DFT results

At the PBEsol ΔSCF on HSE06 geometries level, a Ga atom (bonded to 4 N at 1.95 to 1.96 Å; 3.4 Å from the defect's centre; 4.2 Å into the Al0.25Ga0.75N from the interface at the Ga face (0001) of GaN) (the higher in binding energy of 2 such) at interstitial H (charge +1; 5.3 Å into the Al0.25Ga0.75N from the interface at the Ga face (0001) of GaN) in a stack of pseudomorphic Al0.25Ga0.75N on GaN(0001) (remark: atoms' shifts narrowly missed their lab check; one small model of the interface; the alloy is an ordered stand-in; includes this model's interface dipole) shows a shift in the gallium 2p core-electron binding energy from its mean inside the pristine GaN of 0.40 eV, an initial-state component of the Ga 2p binding-energy shift, referenced to the average peak position inside the pristine GaN of 0.35 eV and a Ga 2p final-state shift vs. the average peak position in the interior of the pristine GaN of 0.05 eV. At the LAK on r²SCAN geometries level, an O atom (bonded to 1 Ga and 2 Zn; 3.88 Å from the defect) at an O vacancy holding one H (charge -1; as H on metal; the missing O was bonded to 2 Ga and 1 Zn; nearest metals Ga at 1.8 Å, Ga at 1.9 Å, Ga at 3.1 Å, Ga at 3.1 Å and Zn at 3.3 Å) in amorphous ternary oxide containing gallium and zinc in a mole ratio of 2 to 1 (remark: such values missed their lab check; a learned potential made the glass; metals trap two of the electrons) shows a ¹⁷O quadrupole coupling constant (C_Q) of 3.94 MHz. At the LAK on r²SCAN geometries level, an In atom (neighbours O at 2.08, 2.08 and 2.20 Å; nearest metal Zn at 3.04 Å; 4.01 Å from the defect) with the most spin in its sphere at an O vacancy holding one H (charge 0; as H on metal; the missing O was bonded to 2 Ga and 1 Zn; nearest metals Zn at 1.8 Å, Ga at 2.0 Å, Ga at 2.8 Å, Ga at 3.7 Å and Ga at 4.0 Å) in low-density a-InGaZnO4 model with ρ = 5.24 g·cm⁻³ (remark: not checked against measurements; a learned potential made the glass; the isotropic part lacks core polarization; this form is never the stable one in HSE06) shows an isotropic hyperfine interaction with the indium-115 nucleus of 6561 MHz, a ¹¹⁵In HFCC (smallest-magnitude principal component) of 6467 MHz, an A_mid(¹¹⁵In) (hyperfine principal value of intermediate magnitude) of 6470 MHz and a largest-magnitude principal value of the ¹¹⁵In hyperfine tensor of 6747 MHz. At the r²SCAN+rVV10//rev-vdW-DF2 level, the reaction Ru(cymene)(chd)* → Ru(cyclo[CH2CHCHCHCHCH])(cymene)* + H* on Ru(10-15) precovered with 0.6 cymene per nm² (1.69 nm² cell, chd: 1,3-cyclohexadiene, cymene: p-cymene) (remark: the same calculation in rev-vdW-DF2 missed its lab check on clean surfaces' barriers; an adsorbate's ring lies on the surface, and has nearly left its metal; it may split as it lands; the barrier may be far too high, as the path may not begin at the reactant's lowest pose; the layer rearranges into a higher form than its reference, and a lower one may exist; the search may have missed a lower arrangement of the layer) shows an activation energy (Ea) relative to the adsorbed reactant state of 0.57 eV. At the rev-vdW-DF2 level, the band of the Si-O stretch of O bonded to Hf and Si (mixed with the Si-O stretch of OH bonded to Si; antisymmetric Hf-O stretch of O bonded to Hf and Si; the lower in wavenumber of 2 such; one mode per cell) at the reacting site after the step O-H* + O-HfCl3* → (O)2HfCl2* + HCl (earlier: HfCl4 binds at O-H and loses Cl as HCl) on amorphous SiO2 with 4.1 OH/nm² (cell area 1.5 nm²) (remark: such values missed their lab check in r2SCAN+rVV10; one small patch, and a learned potential made the glass; the product may have lower forms) shows a ν̃_harm of 954 cm^-1. At the HSE06 level, N on C's site next to S on C's site in 4H-SiC [P63mc] (in its lowest form at each charge) (remark: the pair may not be bound; its two charges lie on unlike sites or axes; not checked against measurements) shows an ε(+2/+1) − E_VBM at ΔV/V = -1.5% (hydrostatic) of 2.040 eV, an ε(+2/+1) − E_VBM at ΔV/V = +1.5% (hydrostatic) of 1.980 eV, an ε(+2/+1) − E_VBM at -2% biaxial (001) strain of 2.079 eV, an ε(+2/+1) − E_VBM at +2% biaxial (001) strain of 1.502 eV, an ε(+2/+1) − E_VBM for the lowest-energy orientation under [100] uniaxial stress at -1% strain of 1.941 eV and an ε(+2/+1) − E_VBM for the lowest-energy orientation under [100] uniaxial stress at +1% strain of 1.883 eV. At the RPBE//rev-vdW-DF2 level, CH3OH on Cl-precovered Mo(110) (5.3 Cl/nm²) (surface cell area 1.12 nm²) (remark: the same calculation in rev-vdW-DF2 missed its lab check on clean surfaces) shows a ΔE_ads (negative for stable adsorption) of 0.04 eV and a shift in adsorption energy vs. the clean surface (positive if weaker) of 0.32 eV. At the r²SCAN+rVV10 level, the reaction Si-C + HCl → Si-Cl + H-C of one molecule with one Si-C bond in hydrogenated a-SiC containing 42 atom % H (Si40C44H60 supercell) (at a representative 1.95 Å Si–C bond, with the attacked Si coordinated by 1 H and 3 C, and the leaving C by 4 Si at 108°, 109° and 110° to that bond) (remark: the glass is a bond-switching model; the highest of 2 saddles; a higher saddle may lie on the way) shows a ZPE(TS) − ZPE(free gas) − ZPE(empty glass) of -0.02 eV. According to LC-ωPBE + transition-state theory with a kT/h prefactor, a dangling bond of Si3≡Si• type near the Si(001)/SiO2 interface (model 3) (0.8 Å into the Si from interface 2, total charge 0, reaction: Si• + NH3 → Si-NH2 + H) (remark: one path at one site in one model; the bonds that change differ from those named; the released atom ends up bonded, not free; the products have a lower arrangement; not checked against measurements) has a zero-point-corrected log10 of the reverse reaction rate in s⁻¹ at 125 °C of 4.1 and a zero-point-corrected log10 of the reverse reaction rate in s⁻¹ at 400 °C of 7.9. At the optB86b-vdW on r²SCAN geometries level, Rh diffusion by exchange with a vacancy in RuAl (ruthenium aluminide) [Pm-3m] (on the Al sublattice, in a pair with one Al vacancy) (remark: the same calculation in r2SCAN missed its lab check; a lower, disordered structure isn't counted; an upper bound; the vacancy wasn't relaxed in its final electronic state) shows an extrinsic diffusion activation energy (fixed vacancy concentration) of 2.85 eV. At the RPBE + harmonic transition-state theory level, Br migration by the interstitial mechanism in Ni [Fm-3m] (ferromagnetic, under 1 bar each of HBr and H2, as if the solution stayed dilute and no compound formed) (remark: not checked against measurements; the small cell strains the interstitial, raising its energy; the small cell strains the saddle, raising its energy) shows a log₁₀ of the permeability Φ (atoms m⁻¹ s⁻¹) at 100 °C of -80.5, a log₁₀ of the permeability Φ (atoms m⁻¹ s⁻¹) at 400 °C of -37.1 and a log₁₀ of the permeability Φ (atoms m⁻¹ s⁻¹) at 800 °C of -16.9. At the rev-vdW-DF2 level, the saddle-point geometry for C migrating into the ferromagnetic Co(0001) surface (C coverage 2.1 × 10¹⁴ cm⁻², lowest-energy adsorption site ↔ lowest-energy subsurface site no deeper than 2.15 Å) shows a wavenumber ν̃ of the lower of two localised C modes across the path in a static lattice of 747 cm^-1 and an upper transverse-mode frequency of carbon in the rigid-lattice approximation of 750 cm^-1.